DFT results

We ran DFT-HSE06 on a N–N defect pair (N(O)–N(O)) in m-HfO2 (charge +3, spin 1/2, on the O site with 3 Hf at a mean 2.08 Å and the O site with 3 Hf at a mean 2.08 Å, about C1 symmetry, nucleus: O with 4 Hf at 2.14 to 2.24 Å, 2.6 Å from the atom with the most spin) and found that its ¹⁷O isotropic hyperfine coupling constant is -2.84 MHz, its anisotropic part b of the ¹⁷O hyperfine interaction (A∥ = a_iso + 2b) is -1.43 MHz, its electric quadrupole interaction constant eQV_zz/h of O-17 is -0.93 MHz, its EFG asymmetry parameter η is 0.11, its net unpaired spin inside the atomic Voronoi polyhedron is 0.010 electrons and its site-projected net spin of p character (PAW sphere) is 0.005 electrons. When a Ti–vacancy defect pair (Ti(Ga)–Va(Ga)) in beta-Ga2O3 (charge 0, spin 1, on the Ga site with 4 O at a mean 1.84 Å and the Ga site with 4 O at a mean 1.84 Å, about C2h symmetry, nucleus: O with 4 Ga at 1.88 to 2.10 Å, 2.74 Å from the atom with the most spin, mean of 4 alike) is calculated with PBEsol on HSE06 geometries, the ¹⁷O isotropic hyperfine coupling constant is -0.96 MHz, the anisotropic part b of the ¹⁷O hyperfine interaction (A∥ = a_iso + 2b) is -3.84 MHz, the electric quadrupole interaction constant eQV_zz/h of O-17 is -2.13 MHz and the net unpaired spin inside the atomic Voronoi polyhedron is 0.044 electrons. When a Mg–N defect pair (Mg(Si)–N(O)) in alpha-quartz SiO2 (charge 0, spin 1/2, about C1 symmetry, nucleus: O with 2 Si at 1.60 to 1.62 Å, 2.76 Å from the atom with the most spin) is calculated with DD-PBE0 on HSE06 geometries, the ¹⁷O isotropic hyperfine coupling constant is -8.90 MHz, the anisotropic part b of the ¹⁷O hyperfine interaction (A∥ = a_iso + 2b) is -2.13 MHz, the electric quadrupole interaction constant eQV_zz/h of O-17 is -5.76 MHz and the net unpaired spin inside the atomic Voronoi polyhedron is 0.012 electrons. We ran DD-PBE0 on HSE06 geometries on Zr-site Fe in m-ZrO2 (charge +1, spin 5/2, about C1 symmetry, nucleus: O with 1 Fe at 1.96 Å and 3 Zr at 2.19 to 2.56 Å, 1.96 Å from the atom with the most spin) and found that its ¹⁷O isotropic hyperfine coupling constant is -4.02 MHz, its anisotropic part b of the ¹⁷O hyperfine interaction (A∥ = a_iso + 2b) is 1.66 MHz, its electric quadrupole interaction constant eQV_zz/h of O-17 is -4.19 MHz and its net unpaired spin inside the atomic Voronoi polyhedron is 0.037 electrons. We ran DD-PBE0 on HSE06 geometries on a W–vacancy defect pair (W(In)–Va(Ga)) in ZnGaInO4 in P2/m, No. 10 (Ga and Zn ordered in rows, charge +1, spin 1/2, on the In site with 6 O at a mean 2.19 Å, about C1 symmetry, nucleus: O with 2 Ga at 1.90 to 1.91 Å and 1 Zn at 2.00 Å, 2.61 Å from the atom with the most spin) (remark: not fully relaxed) and found that its ¹⁷O isotropic hyperfine coupling constant is -5.72 MHz, its anisotropic part b of the ¹⁷O hyperfine interaction (A∥ = a_iso + 2b) is -5.99 MHz, its electric quadrupole interaction constant eQV_zz/h of O-17 is 4.91 MHz and its net unpaired spin inside the atomic Voronoi polyhedron is 0.030 electrons. When a vacant Al site in α-Al2O3 in R-3c, No. 167 (charge +2, spin 3/2, about C1 symmetry, nucleus: O with 3 Al at 1.85 to 1.95 Å, 3.06 Å from the atom with the most spin) is calculated with DFT-HSE06 (remark: a lower, rearranged state exists; the state is in doubt), the ¹⁷O isotropic hyperfine coupling constant is -17.1 MHz, the anisotropic part b of the ¹⁷O hyperfine interaction (A∥ = a_iso + 2b) is -39.0 MHz, the electric quadrupole interaction constant eQV_zz/h of O-17 is -11.7 MHz, the EFG asymmetry parameter η is 0.22, the net unpaired spin inside the atomic Voronoi polyhedron is 0.740 electrons and the s-projected spin magnetization within the atom's PAW sphere is 0.012 electrons. When Mg-site B in periclase (MgO) (charge 0, spin 1/2, about C3v symmetry, nucleus: O with 6 Mg at 2.04 to 2.13 Å, 4.18 Å from the atom with the most spin, mean of 6 alike) is calculated with DD-PBE0 on HSE06 geometries, the ¹⁷O isotropic hyperfine coupling constant is -4.18 MHz, the anisotropic part b of the ¹⁷O hyperfine interaction (A∥ = a_iso + 2b) is -0.33 MHz, the electric quadrupole interaction constant eQV_zz/h of O-17 is -0.23 MHz and the net unpaired spin inside the atomic Voronoi polyhedron is 0.002 electrons. We ran DFT-HSE06 on O on N's site next to a vacancy of N in Si2N2O in Cmc21 (charge +1, spin 1/2, about C1 symmetry, nucleus: O with 2 Si at 1.70 to 1.71 Å, part of the defect, 4.61 Å from the atom with the most spin) (remark: this charge is never the stable one) and found that its ¹⁷O isotropic hyperfine coupling constant is -31.7 MHz, its anisotropic part b of the ¹⁷O hyperfine interaction (A∥ = a_iso + 2b) is -3.61 MHz, its electric quadrupole interaction constant eQV_zz/h of O-17 is 5.73 MHz, its EFG asymmetry parameter η is 0.32, its net unpaired spin inside the atomic Voronoi polyhedron is 0.030 electrons and its s-projected spin magnetization within the atom's PAW sphere is 0.004 electrons. When a vacancy of La in hexagonal La2O3 in P-3m1 (charge 0, spin 1/2, about C1 symmetry, nucleus: O with 1 O at 1.33 Å and 2 La at 2.63 to 2.84 Å, part of the defect and with the most spin) is calculated with r2SCAN on HSE06 geometries (remark: a lower, rearranged state exists; the state is in doubt; in a test radical the isotropic part was over 25% off the all-electron value), the ¹⁷O isotropic hyperfine coupling constant is -68.6 MHz and the anisotropic part b of the ¹⁷O hyperfine interaction (A∥ = a_iso + 2b) is -92.1 MHz. We ran DFT-HSE06 on Ti-site Fe in rutile (TiO2) (charge +1, spin 3/2, about C2v symmetry, nucleus: O with 3 Ti at 1.88 to 2.20 Å, 4.34 Å from the atom with the most spin) (remark: this charge is never the stable one; the ground state is unsure) and found that its ¹⁷O isotropic hyperfine coupling constant is 0.45 MHz, its anisotropic part b of the ¹⁷O hyperfine interaction (A∥ = a_iso + 2b) is 0.47 MHz, its electric quadrupole interaction constant eQV_zz/h of O-17 is -2.31 MHz, its EFG asymmetry parameter η is 0.55, its net unpaired spin inside the atomic Voronoi polyhedron is -0.008 electrons and its site-projected net spin of p character (PAW sphere) is -0.007 electrons. When Zn-site Cr in wurtzite ZnO in P63mc, No. 186 (charge +2, spin 1, about C3v symmetry, nucleus: O with 1 Cr at 1.79 Å and 3 Zn at 2.11 Å, 1.79 Å from the atom with the most spin) is calculated with r2SCAN on HSE06 geometries (remark: in a test radical the isotropic part was over 25% off the all-electron value), the ¹⁷O isotropic hyperfine coupling constant is -1.85 MHz and the anisotropic part b of the ¹⁷O hyperfine interaction (A∥ = a_iso + 2b) is 3.92 MHz. We ran r2SCAN on HSE06 geometries on an oxygen–zirconium divacancy (Va(O)–Va(Zr)) in ZrHfO4 in Pc, No. 7 (polar orthorhombic phase, Hf and Zr in alternate (001) planes, charge -1, spin 1/2, on the O site with 1 Hf and 2 Zr at a mean 2.11 Å, about C1 symmetry, nucleus: O with 2 Hf at 2.09 Å, 1 O at 2.21 Å and 1 Zr at 2.73 Å, with the most spin) (remark: this charge is never the stable one; in a test radical the isotropic part was over 25% off the all-electron value) and found that its ¹⁷O isotropic hyperfine coupling constant is -82.6 MHz and its anisotropic part b of the ¹⁷O hyperfine interaction (A∥ = a_iso + 2b) is -103 MHz.